Formula	Symmetry	System	Theory	Remark	Result
α-cristobalite SiO2(101) slab bearing 4.9 single silanols (≡Si-OH) per square nanometer of surface	-	band of the O-H stretch of weakly hydrogen-bonded OH bonded to Si (one mode per cell) at the reacting site before the step O-HfCl3* + H2S → O-HfCl2(SH)* + HCl (earlier: HfCl4 binds at O-H and loses Cl as HCl), in-plane cell area of 1.6 nm²	r²SCAN+rVV10	such values missed their lab check in r2SCAN+rVV10; rough for a hydrogen-bonded group	Morse estimate of the anharmonic vibrational wave number 3417 cm⁻¹
a-Ga2O3	-	O atom (neighbours Ga at 1.82 Å (which has 4 O), Ga at 1.89 Å (4 O), Ga at 2.11 Å (5 O); 2.31 Å from the defect) at an O vacancy (charge +2; the missing O was bonded to 4 Ga; nearest metals Ga at 2.1 Å, Ga at 2.2 Å, Ga at 2.3 Å, Ga at 2.4 Å and Ga at 3.3 Å)	DFT-r2SCAN	not checked against measurements; a learned potential made the glass; without the cell's charged background, about 0.2 eV higher per unit of positive charge; with the core hole its sign may differ	initial-state contribution to the O 1s binding energy shift from the average over O atoms in the defect-free film 0.58 eV; initial-state oxygen 1s core-electron binding energy minus that of the same atom without the defect 0.73 eV
Mo	Im-3m	in tension along [100], other stresses relaxed	RPBE	not checked against measurements	engineering strain at the peak of the tensile stress–strain curve 12.5 %
hydroxylated α-Al2O3(0001) surface with 15.3 bridging OH groups per nm²	-	band of the bend of OH bonded to two Al (the highest in wavenumber of 5 such; one mode per cell) at the reacting site after the step O-H* + MoCl5 → O-MoCl4* + HCl, in-plane cell area of 1.4 nm²	r²SCAN+rVV10	such values missed their lab check in r2SCAN+rVV10; the product may have lower forms	harmonic vibrational wavenumber ν̃ 966 cm⁻¹; harmonic band position after H → D exchange 736 cm⁻¹
oxygen vacancy with incorporated fluorine near the interface between amorphous HfO2 and the amorphous InGaZn4O7 beneath it	-	within non-crystalline HfO2, 0.2 Å from interface no. 1	DFT-HSE06	one site in one model; shallow levels aren't counted	only stable charge state within the gap of amorphous InGaZn4O7 1 e
CH2C(CH)O/Cu(111)	-	-	optB88-vdW//rev-vdW-DF2	the same calculation in rev-vdW-DF2 missed its lab check	ΔE_form with CH4, H2O and H2 gases as the energy reference 4.83 eV
germanium	-	point defect Ti_Ge, at the measured lattice, charge 0, atom: Ge with 3 Ge at 2.45 Å and 1 Ti at 2.52 Å, 2.5 Å from the defect	r²SCAN ΔSCF	such values missed their lab check; one k-point can split like atoms by about 0.3 eV	binding-energy shift of the Ge 2p photoemission peak from its position in the defect-free material -0.49 eV; initial-state term of ΔEB(Ge 2p) (defective minus perfect crystal) -0.44 eV; screening contribution to the Ge 2p binding-energy shift with respect to the pristine crystal -0.05 eV
amorphous InGaZnO4 (cooled at 270 K/ps)	-	In atom (neighbours O at 2.03, 2.03, 2.09 and 2.41 Å; nearest metal In at 2.83 Å; 3.02 Å from the defect) at an O vacancy holding one H (charge 0; as H on metal; the missing O was bonded to 1 In, 1 Ga and 1 Zn; nearest metals Zn at 1.4 Å, Ga at 2.0 Å, In at 3.0 Å, In at 3.2 Å and Ga at 3.3 Å)	HSE06 on r²SCAN geometries	a learned potential made the glass; it may ionize in a larger cell; this form is never the stable one in HSE06	s-orbital spin population in the atom's PAW sphere 0.050 electrons; p-orbital spin population in the atom's PAW sphere 0.044 electrons; atomic d spin population ρd within the PAW radius 0.014 electrons
SiH2F2/W(110)	-	-	r²SCAN+rVV10//rev-vdW-DF2	the same calculation in rev-vdW-DF2 missed its lab check on binding energies	ΔG_ads (harmonic approximation, 200 °C, 10 Pa) -1.49 eV; ΔG_ads (harmonic approximation, 300 °C, 10 Pa) -1.23 eV; ΔG_ads (harmonic approximation, 400 °C, 10 Pa) -0.98 eV
gas-phase dissociative electron attachment e⁻ + SiF4(PMe3) → SiF3(PMe3)⁻ (as loosely held pieces) + F	-	-	r²SCAN-D4//ωB97X-D3(BJ)	not checked against measurements	thermodynamic energy threshold E_thr at 0 K 4.59 eV
4H-silicon carbide	#186	V_Si–Mg_Si center, 4H polytype, charge state +1, S = 3/2, both on quasi-cubic Si sites, approximately C1 symmetry	DFT-HSE06	a state with opposed spins is lower; the ground state is unsure	N↑ − N↓ summed over all C atoms 2.80 electrons; N↑ − N↓ summed over all Mg atoms 0.05 electrons; N↑ − N↓ summed over all Si atoms 0.15 electrons
a-HfO2 with a surface OH coverage of 6.7 per nm²	-	reaction O-H* + Hf(MeCp)2Me(OMe) → O-Hf(MeCp)2(OMe)* + CH4 (Hf(MeCp)2Me(OMe) = methoxo(methyl)bis(methylcyclopentadienyl)hafnium) at a full inhibitor layer of (dimethylamino)trimethylsilane (bound by SiMe3(NMe2) + H* → SiC3H9* + C2H7N; 2.5 per nm²), less one molecule per cell,, A = 1.19 nm² per cell	r²SCAN+rVV10	not checked against measurements; a spectator ligand has slipped on or left its metal; one patch of a glass that a learned potential made; the separated products may be too high	overall energy change of reaction from isolated reactants to isolated products -1.10 eV
hexagonal YAgSi	#189	cell and coordinates from the r²SCAN meta-GGA	LAK + Boltzmann transport with a constant relaxation time	the same calculation in r2SCAN missed its lab check on Hall coefficients for a constant mean free path; so anisotropic that a polycrystal's value can lie far from the mean	ordinary Hall coefficient R0 at 295 K in a weak field parallel to a (negative for electron-like carriers) -46.2 ×10⁻¹⁰ m³/C; low-field ordinary Hall coefficient RH at 295 K for B ∥ c 80.5 ×10⁻¹⁰ m³/C; low-field ordinary Hall constant at 295 K, averaged over field directions (positive if hole-like) -3.95 ×10⁻¹⁰ m³/C
silicon	-	point defect N_i, total spin moment of 1 μB in the 0 charge state and 0 μB in the -1 charge state, with a metastable structure in the -1 charge state	DFT-r2SCAN	one charge would lose its carrier to a band; such barriers missed their lab check, and real ones can be far lower	classical activation energy for electron capture at charge 0, from the CC diagram 0.04 eV; Marcus barrier for electron capture in charge state 0 0.04 eV; hole capture barrier from Marcus theory (initial charge state -1) 0.82 eV
cubic rhodium	#225	atomic oxygen adsorbed on the (111) surface, unreconstructed, with the B step (close-packed, with a triangular microfacet), on the vicinal (332) surface with terraces 12.3 Å wide, one O per 8.0 Å of step, with O at the step, bonded to 1 Rh of the terrace, 1 Rh of the step's edge and 2 Rh of the step's foot	DFT-PBEsol	not checked against measurements; on a coarse k-mesh; may be a saddle	energy above the most favorable binding site at the step 1.00 eV
Hf0.5Zr0.5O2 (polar orthorhombic Pca2₁) doped with Pb on 9.38% of the cation sublattice and charge-balanced by vacancies on 4.69% of O sites	-	unstressed, one Zr15Hf14Pb3O61 special quasi-random structure, single-domain, long axis labelled 1, positive 3 along the polarization relative to the fluorite parent phase	DFT-HSE06	not checked against measurements	C11 277 GPa; C22 297 GPa; C33 316 GPa; C23 89 GPa; C13 77 GPa; C12 98 GPa
Mn-doped tetragonal (P42/nmc) ZrO2 with Mn on 9.38% of cation sites and compensating vacancies on 4.69% of O sites	-	no applied stress, one SQS realization with cell contents Zr29Mn3O61	DFT-r2SCAN	not checked against measurements; an electronic state is unsure	one third of the trace of the optical dielectric tensor 5.03
tetragonal zinc orthostannate	#91	point defect C_Zn, 4a site, CN = 6 (O), d_avg = 2.13 Å	r²SCAN with HSE06 band edges	a lower state may be missing; a further charge may be stable	most positive stable charge state 2 e; lowest stable charge state 1 e
TaN(001)/amorphous Al2O3/TaN(001) with an excess of 4.8 O atoms nm⁻²	-	O atom (bonded to 3 Al at 1.76 to 1.80 Å; bonded to the added Al; 2.0 Å into the amorphous Al2O3 from the electrode's outer plane) at Al on Ta's site (0.3 Å outside the electrode's outer plane) in a stack	PBEsol ΔSCF on r²SCAN geometries	atoms' shifts narrowly missed their lab check; one small model of the interface; the stack has a lower, rebuilt form	ΔBE (O 1s, same atom, with defect minus without) 0.62 eV; O 1s core-level shift in the initial-state approximation, with respect to the same atom in the absence of the defect 0.21 eV; core-hole screening contribution to the O 1s shift with respect to the same atom in the absence of the defect 0.41 eV
orthorhombic K6ZnBi5	#59	r2SCAN-optimized geometry with lattice parameters a < c < b	DFT-r2SCAN	without dispersion, so weakly bound layers or chains may lie too far apart; its Fermi surface is small, so slight doping could change this greatly	vF (Fermi-surface average) 3.50 ×10⁵ m/s
gas-phase electron-impact dissociative ionization SnHBr2 + e⁻ → H⁺ + SnBr2 + 2e⁻	-	-	B2GP-PLYP-D3(BJ)//ωB97X-D3(BJ)	not checked against measurements	thermodynamic energy threshold E_thr at 0 K 14.52 eV
reaction Ru(tmm)(CO)3* → Ru(CH2C(CH)CH2)(CO)3* + H* on Al-terminated RuAl(100)	-	tmm: trimethylenemethane	harmonic transition-state theory on RPBE//rev-vdW-DF2	-	log10(kf/s⁻¹) at 200 °C -0.9; log10(kf/s⁻¹) at 300 °C 1.5; log10(kf/s⁻¹) at 400 °C 3.2; log10(k_rev/s⁻¹) at 300 °C, per site at unit coverages -9.6; log10 of the reactive sticking coefficient at 300 °C -14.3
the reaction Ir(EtCp)(cod)* → Ir(cyclo[C(CHCH3)CHCHCHCH])(cod)* + H* on Ir(111) precovered with 5.0 O per nm²	-	1.61 nm² cell, cod: 1,5-cyclooctadiene	r²SCAN+rVV10//rev-vdW-DF2	the same calculation in rev-vdW-DF2 missed its lab check on clean surfaces' barriers; any barrier to entering the layer is left out	transition-state energy referenced to the vapour-phase reactant -1.01 eV
wurtzite AlN with Er on 16.7% of the cation sites	-	stress-free, one quasi-random Al40Er8N48 cell	r²SCAN+rVV10	this method missed its lab check	ε∞ perpendicular to c 4.69; optical dielectric constant along the c-axis 4.85
one Li atom on free-standing pristine monolayer h-BN, at 6% biaxial tension	-	at the transition state for passing through	r²SCAN+rVV10	-	distance of the atom from the monolayer mid-plane 0.00 Å; Li Bader charge 0.83 e; atomic moment of lithium by Hirshfeld analysis 0.07 μ_B; net spin moment 1 μ_B; shortest Li-N distance 1.69 Å; shortest Li-B distance 1.83 Å
the gas-phase dissociation CBrI2 → CBrI + I	-	-	B2GP-PLYP-D3(BJ)//ωB97X-D3(BJ)	not checked against measurements	bond dissociation energy at 0 K 1.92 eV
a parallel bilayer of MoS2 sliding from AbA BcB to AbA CaC stacking	-	at +1% biaxial strain, sites lettered from the bottom, anions in capitals	DFT (LDA)	not checked against measurements	line energy of a shear domain wall in the Frenkel-Kontorova model 1.083 eV/nm; tensile domain wall energy (Frenkel-Kontorova model) 1.749 eV/nm; domain wall width w_tensile (FK model) 5.44 nm
elementary step C2H2_ad → 2 CH_ad on Si-terminated NbSi2(10-12)	-	-	rev-vdW-DF2	this method missed its lab check	Ea from the adsorbed reactant 0.76 eV; transition-state energy referenced to the vapour-phase reactant -1.91 eV
the gas-phase reaction SnMe3(NHEt) → SnMe3 + NHEt	-	-	a collision-limit estimate on PBE0-D3(BJ)	not checked against measurements	log10 of the upper limit to the high-pressure-limit rate constant (s⁻¹) at 200 °C -11.8; log10 of the upper limit to the high-pressure-limit rate constant (s⁻¹) at 300 °C -6.4; log10 of the upper limit to the high-pressure-limit rate constant (s⁻¹) at 400 °C -2.7
Mo substituting for Ni at the (110) twin boundary in MnP-type NiSi	-	1.47 solute atoms per nm²	DFT-r2SCAN	-	minimum Mo-Si distance 2.39 Å; minimum Mo-Ni distance 2.62 Å; QTAIM (Bader) atomic charge of the Mo solute 0.21 e; dilation normal to the GB plane relative to the clean GB 0.07 Å
free-standing single layer of 1T-HfS2 with one adsorbed copper atom	-	-	rev-vdW-DF2	depends on the cell's size; not checked against measurements	neutral defect formation energy referenced to fcc Cu 1.01 eV
D022 titanium trialuminide	#139	cell and coordinates from the r²SCAN meta-GGA	DFT-HSE06	-	specific Sharvin conductance, (001) plane 0.495 ×10¹⁵ S/m²; specific Sharvin conductance, (100) plane 0.546 ×10¹⁵ S/m²; specific Sharvin conductance, (110) plane 0.494 ×10¹⁵ S/m²; specific Sharvin conductance, (101) plane 0.541 ×10¹⁵ S/m²; specific Sharvin conductance, (111) plane 0.502 ×10¹⁵ S/m²